First-principles data

crystal	symmetry	functional	average volume per atom [Å3/atom]
In4Ga	P-1	HISS	24.8
MgTiZn$_2$	#225	PET-MAD-S 1.6 (machine-learned potential)	15.9